First-principles data

C_3≡Si• defect near the interface of SiO2 on the polar faces of 4H-SiC, 0.8 Å into the 4H-SiC from interface 1, the Si face, (0001), of 4H-SiC against SiO2, total charge 0, reaction: Si-Cl + H2O → Si-OH + HCl
functional: r²SCAN+rVV10 + transition-state theory with a kT/h prefactor
remark: one path at one site in one model; an end point may not be fully relaxed; the path dips below its end; not checked against measurements
log10(k_reverse [s⁻¹]) at 125 °C, incl. ZPE: -10.8
log10(k_reverse [s⁻¹]) at 400 °C, incl. ZPE: -0.9

low-density a-InGaZnO4 (ρ = 5.24 g/cm³), O atom (bonded to 2 In and 1 Zn; 3.83 Å from the defect) at interstitial H (charge -1; as a hydroxyl; nearest metals Zn at 2.4 Å, Zn at 2.4 Å, Ga at 2.7 Å, In at 3.0 Å and Zn at 3.4 Å)
functional: DFT (r2SCAN)
remark: not checked against measurements; a learned potential made the glass; metals trap two of the electrons, and in HSE06 such forms are almost never as stable as charge +1; includes a lasting rearrangement of the glass; without the cell's charged background, about 0.2 eV higher per unit of positive charge; with the core hole its sign may differ
initial-state O 1s binding energy relative to the average for oxygen in the defect-free film: -0.16 eV
initial-state oxygen 1s core-electron binding energy minus that of the same atom without the defect: 0.09 eV

Au on free-standing pristine graphene under +6% biaxial strain (tensile), relaxed adsorption geometry
functional: r²SCAN+rVV10
remark: this method missed its lab check
distance of the atom from the monolayer mid-plane: 2.29 angstrom

m-HfO2(-111), clean surface, reaction Hf(hfac)3* + Hhfac(g) → Hf(hfac)4* + H* (on O) at a top Hf atom (originally bonded to 6 O), 1.31 nm^2 surface supercell
functional: HSE06-D3(BJ)//r²SCAN+rVV10
remark: not checked against measurements; a state may be metastable; crowded by its periodic images
reaction energy of ligand uptake: -0.82 eV